Calculated properties

DFT-r2SCAN run on A15 V3Ir [Pm-3n], [001], [110] shear strain component = +0.75% finished: density of electronic states g(E) within roughly 0.2 eV on either side of the Fermi level = 0.513 states/eV per atom, strain energy per atom = 0.261 meV atom⁻¹, σ_shear = 0.833 GPa